r2SCAN+SOC run on hexagonal SrZn3Ga2 (P6/mmm, No. 191), neutral vacancy on the Sr sublattice (V_Sr), 36-atom supercell, referenced to the pure elements (remark: doubtful: it includes the strain energy of another functional's geometry) finished: defect formation energy = 2.18 eV
PBEsol run on tetragonal FeAlSi (I4mm, No. 107), neutral vacancy on the Al sublattice (V_Al), 27 atoms/cell finished: density of states within about 0.4 eV of the Fermi level = 0.239 states/eV per atom, spin polarisation near the Fermi level = 47.03 %, net spin moment of the cell = 6 μB, largest spin moment on one atom = 0.866 μB
OFR2 run on orthorhombic Al6P2As3Sb (Pmm2, No. 25), neutral vacancy on the P sublattice (V_P) (site 2 of 2), 24 atoms/cell finished: calculated gap between filled and empty levels = 0.000 eV
DD-r2SCANH run on thortveitite-type Sc2Ge2O7 (C2/m), In substituting for Ge, 1 in 6 finished: calculated gap between filled and empty levels = 4.402 eV, net spin moment of the cell = 1 μB, largest spin moment on one atom = 0.725 μB
LDA run on monoclinic zinc molybdate(110) slab, slab thickness = 7.2 Å finished: ionization energy = 8.23 eV
MACE-MPA-0 (machine-learned potential) run on tetragonal Co5Ga4Ge(110) slab (P4/mmm, No. 123), slab thickness = 8.0 Å finished: surface energy = 1.27 J/m2
HSE06 run on Hf2Zr3MoN6 (P31m), neutral Mo-on-Hf antisite, 36-atom cell, from the pure elements (remark: doubtful: it includes the strain energy of another functional's geometry) finished: defect formation energy = 3.81 eV
PET-MAD-S 1.6 (machine-learned potential) run on tetragonal Fr2MgF4(100) slab (I4/mmm, No. 139), slab thickness = 4.2 Å finished: surface energy = 0.34 J/m2
vdW-DF3-opt1 run on rhombohedral NiIn4 (R-3m, No. 166), Zn on the In site (Zn_In) (12-fold site), on 1 of 28 sublattice sites finished: density of states within about 0.4 eV of the Fermi level = 0.470 states/eV per atom
PET-OMat-S (machine-learned potential) run on tetragonal Mg6RhAg (I4/mmm, No. 139), neutral vacancy on the Ag sublattice (V_Ag), 72-atom supercell, referenced to the pure elements finished: defect formation energy = 0.49 eV
r²SCAN run on rhombohedral Pd2NiAu (R-3m, No. 166) finished: density of states within about 0.2 eV of the Fermi level = 0.566 states/eV per atom, mean Fermi velocity = 5.277 10⁵ m/s, spin polarisation near the Fermi level = -49.20 %, largest spin moment on one atom = 1.159 μB
PBEsol run on YRuIrB2 (I-4m2), Ni substituting for Ru, 1 in 5 finished: substitution energy = -0.02 eV
r2SCAN+D3(BJ) run on rhombohedral calcium hexafluoroplatinate (R-3, No. 148), Sb on the Pt site (Sb_Pt), on 1 of 4 sublattice sites finished: net spin moment of the cell = 1 μB, largest spin moment on one atom = 0.240 μB
PBEsol run on trigonal Sn7Ge4Si (P3m1, No. 156), neutral vacancy on the Sn sublattice (V_Sn) (site 7 of 7), 36-atom supercell, referenced to the pure elements finished: defect formation energy = 2.25 eV
rVV10 run on monoclinic PtTe5(100) slab (P2/m, No. 10), slab thickness = 20.4 Å finished: density of states within about 0.2 eV of the Fermi level = 0.471 states/eV per atom
HSE06 run on trigonal TiMoSiC3 (P3m1, No. 156), Ge on the C site (Ge_C) (site 1 of 6), on 1 of 18 sublattice sites finished: density of states within about 0.4 eV of the Fermi level = 0.120 states/eV per atom
HSE06 run on Ag4CdGe2S7 (Cc), Se substituting for Ge (site 2 of 2), 1 in 4 finished: calculated widest gap near the Fermi level = 1.684 eV, calculated gap between filled and empty levels = 1.684 eV
LAK run on rhombohedral KInH (R-3m, No. 166), neutral vacancy on the K sublattice (V_K), 24 atoms/cell (remark: doubtful: the moment doesn't fit the electron count, so bands are partly filled on this k-mesh) finished: net spin moment of the cell = 0.556 μB, largest spin moment on one atom = 0.051 μB
r2SCAN+SOC run on Zr3AlC2 MAX phase (P63/mmc, No. 194), Ru on the Al site (Ru_Al), on 1 of 6 sublattice sites finished: density of states within about 0.4 eV of the Fermi level = 0.338 states/eV per atom
TPSS run on trigonal PtNiAl3 (P3m1, No. 156), Ir on the Pt site (Ir_Pt), on 1 of 6 sublattice sites finished: density of states within about 0.4 eV of the Fermi level = 0.252 states/eV per atom
MS1 run on monoclinic VIr8Ni2(100) slab (C2/m, No. 12), slab thickness = 19.5 Å (remark: doubtful: it includes the strain energy of another functional's geometry) finished: surface energy = 2.87 J/m2
HSE06 run on monoclinic Ba2GeNAs (P21/m, No. 11), neutral vacancy on the Ba sublattice (V_Ba) (3-fold site), 40 atoms/cell finished: calculated gap between filled and empty levels = 0.000 eV
r²SCAN run on hexagonal MgCuP (P63/mmc, No. 194), Ga on the Mg site (Ga_Mg), on 1 of 24 sublattice sites finished: density of states within about 0.4 eV of the Fermi level = 0.085 states/eV per atom
HSE06 run on Cu2ZrS3, neutral vacancy on the S sublattice (V_S) (next to 2 Cu and 2 Zr) in a sheet, 36 atoms/cell (remark: doubtful) finished: ionization energy = 5.85 eV